{"formula": "SiH3SiH adsorbed on the (111) facet of NiSi2 with Si as the terminating layer", "xc": "rev-vdW-DF2", "d_min(Si–Ni), adsorbate Si to surface Ni [Å]": 2.38, "d_min(Si_ads-Si_surf) [Å]": 2.46, "longest Si-H bond length in the adsorbate [Å]": 1.51, "d_Si–Si of the adsorbed species [Å]": 2.34}
{"formula": "SiN(CH3)2 on Ni-terminated delta-Ni2Si(100) (axes b < a < c)", "xc": "rev-vdW-DF2", "d_min(Si–Ni), adsorbate Si to surface Ni [Å]": 2.23, "d_min(Si_ads-Si_surf) [Å]": 2.75, "d(C–N) in the adsorbate [Å]": 1.46, "d(N–Si) in the adsorbate [Å]": 1.72}